[transition-state theory on HSE06-D3(BJ)//r²SCAN+rVV10] NH₂-functionalized α-cristobalite SiO₂(101) (4.9 groups nm⁻²), reaction aniline → NHPh* + H* (by N-H scission, opening one of the surface's Si-O bonds), in-plane cell area 1.63 nm², pressure of the gas 10 Pa (remark: r2SCAN+rVV10 missed its lab check on sticking probabilities; the slab has a lower form; the surface is metastable, as it has a lower form; with estimated vibrations): log10 of the rate constant from the adsorbed state in s⁻¹ at 250 °C = -8.7
[transition-state theory on optB88-vdW//r²SCAN+rVV10] a-Si₃N₄ with an areal density of 4.3 per nm² for NH₂ and 4.3 per nm² for NH, reaction [C2H2N3]* + HfCp(NMe2)3 → NMe2* + [C2H2N3]Hf(C5H5)(NMe2)2 (HfCp(NMe2)3 = (cyclopentadienyl)tris(dimethylamido)hafnium) at a full inhibitor layer of 1,2,4-triazole (bound by triazole + NH2* → C2H2N3* + NH3; 3.4 per nm²), in-plane cell area 1.16 nm², pressure of the gas 10 Pa (remark: not checked against measurements; from a constrained structure, not a true saddle; its edge-sharing tetrahedra may be unusually reactive; one patch of a glass that a learned potential made; the slab has a lower form; with estimated vibrations): log10 of the rate constant from the adsorbed state in s⁻¹ at 250 °C = 1.3
[transition-state theory on optB88-vdW//r²SCAN+rVV10] amorphous Al₂O₃ surface with an OH density of 7.2 nm⁻², reaction HCOOH → O2CH* + H* (by O-H scission), in-plane cell area 1.11 nm², pressure of the gas 10 Pa (remark: r2SCAN+rVV10 missed its lab check on sticking probabilities; includes a surface proton's move; one patch of a glass that a learned potential made; the slab has a lower form; with estimated vibrations): log10 of the rate constant from the adsorbed state in s⁻¹ at 250 °C = 10.7
[transition-state theory on ωB97M-V//r²SCAN+rVV10] amorphous HfO₂ surface with an OH density of 6.7 nm⁻², reaction O-H* + HfCp2Me2 → O-Hf(C5H5)2Me* + CH4 (HfCp2Me2 = bis(cyclopentadienyl)dimethylhafnium) at a full inhibitor layer of acetylacetone (enol) (bound by Hacac + OH* → C5H7O2* + H2O; 3.3 per nm²), in-plane cell area 1.19 nm², pressure of the gas 10 Pa (remark: not checked against measurements; a surface atom is drawn up, over an unknown barrier; an unconfirmed saddle; one patch of a glass that a learned potential made; with estimated vibrations): log10 of the rate constant from the adsorbed state in s⁻¹ at 250 °C = -13.5
[transition-state theory on optB88-vdW//r²SCAN+rVV10] Ru(0001) (clean surface), reaction Hf(NEtMe)4 → Hf(NEtMe)3* + NEtMe* (Hf(NEtMe)4 = tetrakis(ethylmethylamido)hafnium) at a full inhibitor layer of bis(dimethylamino)dimethylsilane (bound by SiMe2(NMe2)2 → SiC6H17N2* + ½ H2; 1.9 per nm²), in-plane cell area 1.57 nm², pressure of the gas 10 Pa (remark: not checked against measurements; an unconfirmed saddle; the inhibitors move aside, over an unknown barrier; with estimated vibrations): log10 of the rate constant from the adsorbed state in s⁻¹ at 250 °C = -20.0